AgIn (P-6m2, no. 187), +2% [11-20] uniaxial strain by SevenNet-0 (machine-learned potential) => mean atomic volume 21.6 Å³ per atom